DFT results

| compound | space group | case | theory | remark | IP [eV] |
|---|---|---|---|---|---|
| thortveitite-type Sc2Ge2O7 | - | (110) slab, 10.3 Å thick film | PBEsol | - | 7.4 |
| GaAlS2Se | Cm | (010) slab, 11.2 Å thick film | PBEsol | - | 6.0 |
| IrSiTe | P2_1/c | (100) slab, 17.3 Å thick film | PBEsol | - | 5.1 |
| ThCu2P2 | P-3m1 | (11-20) slab, 4.0 Å thick film | PBEsol | - | 3.4 |
| Li2O | P4_2/mnm | (001) slab, 9.2 Å thick film | LDA | - | 5.2 |
| LaSO | Cmce | (110) slab, 10.7 Å thick film | r2SCAN+D4 | - | 3.8 |
| KInS | Cmcm | (001) slab, 6.0 Å thick film | r2SCAN | - | 4.0 |
| Ca2SnSe4 | Pbam | (010) slab, 17.5 Å thick film | PBEsol | - | 5.2 |
| In2SbBi | I-42d | (110) slab, 7.0 Å thick film | SCAN | - | 4.5 |
| TeSe | P2_12_12_1 | (100) slab, 9.5 Å thick film | LDA | - | 5.1 |
| RbLiO | Pnma | (110) slab, 9.2 Å thick film | LDA | - | 2.5 |
| Na2HgSnSe4 | I-4 | (100) surface, 10.1 Å film | PBEsol | - | 5.3 |
| Cu2SnSSe2 | Cmc21 | (110) surface, 11.8 Å film | HSE06 | - | 5.7 |
| PtGeS | Pca2_1 | (100) slab, 11.7 Å thick film | HSE06 | - | 5.2 |
| KLi2AcBi2 | P-3m1 | (11-20) slab, 7.3 Å thick film | r2SCAN | - | 3.5 |
| SrZnO2 | Pnma | (010) surface, 8.3 Å film | HLE16 | - | 5.1 |
| YLuO3 | R3c | (11-20) slab, 11.4 Å thick film | HSEsol | - | 6.6 |
| SbGaS2Te | Cc | (010) slab, 13.9 Å thick film | HSE06 | - | 5.6 |
| Y2Sc3GaN6 | C2/m | (100) slab, 20.6 Å thick film | SCAN | - | 3.1 |
| CuF3 | C2/m | nanosheet, 2-layer | LDA | - | 9.4 |
| CuCdAlS3 | Cm | (010) slab, 7.6 Å thick film | HISS | - | 6.6 |
| ScAgTe2 | P-3m1 | (11-20) slab, 10.4 Å thick film | PBEsol | - | 5.1 |
| InGa4AsSb4 | Imm2 | (100) slab, 4.3 Å thick film | HSE06 | - | 5.3 |
| Hf3TiS5Se3 | - | neutral hafnium vacancy (V_Hf) (site 2 of 3) in a sheet, cell size N_atoms = 36 | HSE06 | doubtful | 6.3 |
| SrTl2O2 | R-3m | nanosheet, 1L nanosheet | LDA | - | 5.4 |
| AgNi2GaF8 | Cmmm | (100) surface, 10.0 Å film | r2SCAN+rVV10 | - | 6.1 |
| MgCN2 | Pnma | (010) slab, 4.9 Å thick film | LDA | - | 5.4 |
| HgZnO2 | R-3m | (11-20) slab, 8.0 Å thick film | r2SCAN+D4 | - | 5.6 |
| LaAuO | P4/nmm | (101) slab, 3.5 Å thick film | PBEsol | - | 3.8 |
| Mg2Cd2HgS5 | Cm | (010) surface, 4.1 Å film | HISS | - | 7.1 |
| InGaSTe | R3m | nanosheet, 1L nanosheet | LDA | doubtful | 6.3 |
| InGa5Se2S4 | Cm | nanosheet, 1L nanosheet | HSE06+D3 | doubtful | 6.7 |